DFT results

crystal, space group, theory, result
Pd7AsP2, "I4/mmm, #139", r2SCAN meta-GGA, average Bader volume per Pd atom 15.8 Å³; average Bader volume per As atom 16.5 Å³; average Bader volume per P atom 12.7 Å³
TmNiGa, "Pnma, #62", r2SCAN meta-GGA, heat of formation -0.70 eV atom⁻¹
Ruddlesden-Popper Sr2SnO4, "I4/mmm, #139", r2SCAN meta-GGA, ratio of bulk to shear moduli (K/G) 1.75; compressional wave velocity 6.23 km/s; transverse sound velocity 3.55 km/s; average sound speed v_avg 3.95 km/s; T_Debye 478 K; minimal lattice thermal conductivity (k_min) 1.2 W/mK
Mn3V(PO4)4, Pm, HSE06 hybrid DFT, size of the largest magnetic moment inside any manganese atomic sphere 3.32 μB; size of the largest magnetic moment inside any vanadium atomic sphere 1.51 μB
Hf4AuInC2, "P-6m2, #187", r2SCAN meta-GGA, theoretical density 12.8 g/cm³
C24H12I4N2, "P-1, #2", r2SCAN+rVV10, EFG V_zz (N) -8.10 ×10²¹ V/m²; η_Q(N) 0.21; modulus of the nitrogen nuclear quadrupole coupling e²Qq/h 4.01 MHz; highest zero-field quadrupole resonance frequency of the N nuclei 3.22 MHz
Y8Pt3Te4S, "R-3m, #166", r2SCAN+rVV10, CIELAB lightness L* 58; redness (a*) -3; colour coordinate b* -9; metric chroma C*_ab 9
MgAg8Sn2, "C2/m, #12", r2SCAN meta-GGA, CIELAB lightness L* 90; redness (a*) -1; colour coordinate b* 1; metric chroma C*_ab 1
CoNi5Pt2, "I4/mmm, #139", r2SCAN meta-GGA, N_3d(E_F) of Co in states/(eV·Co atom) 0.65; N_3d(E_F) of Ni in states/(eV·Ni atom) 1.13; N_5d(E_F) of Pt in states/(eV·Pt atom) 0.60
CaMg6In4, "P-6m2, #187", r2SCAN meta-GGA, heat of formation -0.19 eV atom⁻¹
Li2HgGa2Br6, "P-1, #2", r2SCAN+rVV10, occupied Br 4p band centre relative to the VBM -2.39 eV
TlLa5Se8, "I-4, #82", r2SCAN+rVV10, heat of formation -2.16 eV atom⁻¹
La8PdGa2, "C2/m, #12", r2SCAN meta-GGA, average Bader volume per La atom 29.8 Å³; average Bader volume per Pd atom 32.7 Å³; average Bader volume per Ga atom 33.2 Å³
Rb2UTe4, "I4/mmm, #139", HSE06 hybrid DFT, computed band gap E_g 0.00 eV
C32H26O2, "P-1, #2", r2SCAN+rVV10 shifted to the HSE06 gap, "refractive index (589 nm, 42° from c) 1.70; principal refractive index at 589 nm (42° from b) 2.11; index of refraction at 39° to the a-axis for a wavelength of 589 nm 3.51"
Ag6AuIn, "P-6m2, #187", r2SCAN meta-GGA, "optical dielectric constant (real part, 633 nm) -21; ε_2 at 633 nm 6.4"
orthorhombic CuTa2O6, -, r2SCAN meta-GGA, volume 11.8 Å³/atom
Hf2ZrMn, "P4/mmm, #123", r2SCAN meta-GGA, Hf 5d orbital occupancy per atom 3.1; centre of gravity of the occupied Hf 5d states with respect to the Fermi energy -1.61 eV; Zr 4d orbital occupancy per atom 3.1; centre of gravity of the occupied Zr 4d states with respect to the Fermi energy -1.40 eV; Mn 3d orbital occupancy per atom 5.6; centre of gravity of the occupied Mn 3d states with respect to the Fermi energy -2.65 eV
CdV2O4, "I41/a, #88", r2SCAN+U, EFG V_zz (O) 1.17 ×10²¹ V/m²; η_Q(O) 0.92; modulus of the oxygen nuclear quadrupole coupling e²Qq/h 0.727 MHz; highest zero-field quadrupole resonance frequency of the O nuclei 0.195 MHz
BaVF5, "P212121, #19", HSE06 hybrid DFT, size of the largest magnetic moment inside any vanadium atomic sphere 1.51 μB
Tb3Mn3Ga2Si, "P-62m, #189", r2SCAN meta-GGA, Tb 5d orbital occupancy per atom 2.2; centre of gravity of the occupied Tb 5d states with respect to the Fermi energy -2.05 eV; Mn 3d orbital occupancy per atom 5.5; centre of gravity of the occupied Mn 3d states with respect to the Fermi energy -3.30 eV; Ga 4s orbital occupancy per atom 1.2; centre of gravity of the occupied Ga 4s states with respect to the Fermi energy -6.35 eV
Ca4AsNTe, Cmcm, HSE06 hybrid DFT, computed band gap E_g 1.49 eV
AgAl(SO4)2, "C2/m, #12", r2SCAN meta-GGA, conduction-band density-of-states effective mass 0.62 mₑ; N_c at 300 K 1.2e+19 cm^-3; energy distance from the lowest conduction band to the next 2.88 eV; m_h* 5.7 mₑ; m_dh* 9.4 mₑ; effective valence band density of states (300 K) 7.3e+20 cm^-3
Sc3Hf2TaN6, "C2/m, #12", r2SCAN meta-GGA, "optical dielectric constant (real part, 633 nm) -9.2; ε_2 at 633 nm 2.6"